{"formula": "gas-phase dissociation Si(iPr)F3 → SiF3 + iPr", "xc": "r2SCAN-D4//ωB97X-D3(BJ)", "remark": "not checked against measurements", "bond dissociation energy at 0 K [eV]": 3.64}
{"formula": "cubic GaSb", "sg": "F-43m, cubic", "case": "substitutional Mn on the Ga sublattice at an anti-phase boundary on (110), in the q = -1 charge state", "xc": "PBEsol on r2SCAN geometries", "remark": "not checked against measurements", "segregation energy (on the site nearest the fault plane, negative if bound) [eV]": 0.310, "segregation energy (on the lowest site near the fault, negative if bound) [eV]": -0.028}